First-principles data

r2SCAN+rVV10 run on (100) slab in vacuum with 4 cation layers cleaved from bulk α-PbO2-type GeO2 (space group Pbcn), indexed on a 4.3 × 5.3 × 4.8 Å cell, bare (remark: not checked against measurements) finished: mean bond length of surface oxygen with 2 cation neighbours = 1.79 angstrom, mean net Bader charge of surface O coordinated to 2 metal atoms = -1.16 e, mean bond length of surface oxygen with 3 cation neighbours = 1.89 angstrom, mean net Bader charge of surface O coordinated to 3 metal atoms = -1.29 e
HSE06-D3(BJ)//r2SCAN+rVV10 run on α-cristobalite SiO2(101) surface with a single-silanol density of 4.9 nm⁻², reaction O-SiCl3* + NH3 → O-SiCl2(NH2)* + HCl (co-reactant's ligand exchange; following O-H* + SiCl4 → O-SiCl3* + HCl; the grafted Si is bonded to one O of the surface), 1.63 nm² cell (remark: not checked against measurements) finished: energy change on going from the separated reactants to the separated products = 0.04 eV, reaction energy ΔE, separated reactants → separated products, at the most favorable site found = -0.03 eV, reaction energy to the adsorbed product state, referenced to the separated reactants, before desorption = -0.49 eV, desorption energy E_des (gaseous product) = 0.54 eV
rev-vdW-DF2 run on inward migration of C at the Al3Ta(110) surface with Al termination, 1.4 C atoms/nm², from its most stable site on the surface to that up to 2.15 Å deep (remark: not checked against measurements) finished: ν0(300 °C) = 8.1e+12 s⁻¹
rev-vdW-DF2//r2SCAN+rVV10 run on TiI4 on the Si(100)-(2×1):Cl surface, one Cl on every dimer atom, coverage 0.85 per nm², reacted: split into TiClI3 (with Cl from the surface, unbound) and I (on Si), 1 I-Ti bond opened (remark: not checked against measurements; other products may be lower) finished: reactive chemisorption energy, gas-phase reference (negative = exothermic) = -0.51 eV
r2SCAN+rVV10 run on polar orthorhombic (Pca21) HfO2 with Mg on 3.12% of the cation sites and compensating vacancies on 1.56% of the O sites, (001) film at -3% biaxial strain, one quasi-random Hf31MgO63 cell, uniform polarization reversal through the tetragonal structure (remark: not checked against measurements) finished: polarisation switching barrier = 74.5 meV per formula unit, reaction energy of polarization switching, E_final − E_initial, without dopant rearrangement = 13.5 meV per formula unit, Ps = ΔP/2 along the c axis = 59.0 μC cm⁻²
r²SCAN run on amorphous In-Ga-Zn-O (In:Ga:Zn = 4:1:1), O atom (of a hydroxyl; neighbours In at 2.22 Å (which has 6 O), In at 2.28 Å (5 O), In at 2.30 Å (5 O); H at 1.007 Å; 1.01 Å from the defect) at interstitial H (charge +1; as a hydroxyl; nearest metals In at 2.7 Å, Ga at 2.7 Å, In at 2.7 Å, In at 2.8 Å and In at 2.9 Å) (remark: not checked against measurements; a learned potential made the glass; without the cell's charged background, about 0.2 eV higher per unit of positive charge; with the core hole its sign may differ) finished: O 1s binding energy shift without final-state effects, relative to the O average in the defect-free film = 1.35 eV, change in the atom's initial-state O 1s binding energy on introducing the defect = 1.50 eV
r²SCAN run on amorphous In-Ga-Zn-O (In:Ga:Zn = 1:1:4), O atom (bonded to 1 In and 3 Zn; 3.70 Å from the defect) at an O vacancy (charge +2; the missing O was bonded to 1 In and 3 Zn; nearest metals In at 1.6 Å, Zn at 2.5 Å, Zn at 2.5 Å, Zn at 2.7 Å and Ga at 3.0 Å) (remark: such values missed their lab check; a learned potential made the glass; the sign means little, as η is near 1) finished: ¹⁷O quadrupolar coupling constant C_Q = -1.27 MHz, asymmetry parameter of the nuclear quadrupole interaction = 0.99
RPBE run on Ru monomer on W(110) with a quarter of the first-layer atoms replaced by Zr (remark: the same calculation in r2SCAN+rVV10 missed its lab check on metal adatoms; the added element's arrangement is assumed) finished: ΔE_ads from the free atom (negative = exothermic) = -6.234 eV
r2SCAN+rVV10 run on β-Si3N4(0001) termination carrying 6.0 NH2 + 6.0 NH per nm², Br atom (bonded to Br) of intact adsorbed Br2, coverage 0.67 per nm² finished: bond distance R(Br–Br) = 2.48 angstrom, height z (z = 0 at the top heavy atom of the adsorbate-free surface) = 2.7 angstrom
ωB97M-V//ωB97X-D3(BJ) run on gaseous WI2, name: tungsten diiodide finished: cation relaxation energy (E_relaxed − E_neutral geometry) = -0.10 eV, change in anion energy upon geometry optimization from the neutral structure = -0.44 eV
r2SCAN ΔSCF on HSE06 geometries run on SiO2 on Si0.75Ge0.25(110) biaxially strained to the Si lattice constant, Si atom (bonded to 4 O at 1.59 to 1.81 Å; 3.1 Å from the defect's centre; 5.0 Å into the amorphous SiO2 from the interface) at a Si dangling bond (backed by three O) (charge +1; 4.0 Å into the amorphous SiO2 from the interface) in a stack (remark: atoms' shifts narrowly missed their lab check; one small model of the interface; atoms move off their sites; a final state kept from drawing electrons into an empty level; the frozen core made Si's shifts 12% too large in test molecules) finished: Si 2p binding energy shift with respect to the same atom without the defect = 1.46 eV
ωB97M-V/SMD//B3LYP-D4 run on aqueous reaction in which F⁻ breaks the Ge-Ge bond of the Ge model cluster GeHF2-GeH3, 3 further explicit waters, etchant at 1 mol/L, associative path (remark: this method missed its lab check) finished: Gibbs free energy of the fourth transition state (H transfer) relative to the separated reactants at 25 °C = 114.6 kJ/mol, G(product complex) − G(separated reactants) at 25 °C = -8.1 kJ/mol